Calculated properties

Task: estimate the rSCAN result for ordered Ba0.5Sr0.5TiO3 in Fm-3m (remark: doubtful: it includes the strain energy of another functional's geometry).
Answer: ΔE_mix vs. I4/mcm SrTiO3 and I4/mcm BaTiO3 9.046 meV atom⁻¹